Within r2SCAN on r2SCAN+rVV10 geometries, a surface Cu atom (bonded to 9 Cu, and to I of the adsorbate; level with the adsorbate-free surface's top heavy atom; one of 5 alike) beside intact adsorbed HfI4 on clean Cu(111) (θ = 1.14 nm⁻²) is found to have a ground-state Bader charge of Cu of 0.02 e and a Q_Bader of Cu (final state, incl. core-hole charge) of 0.52 e.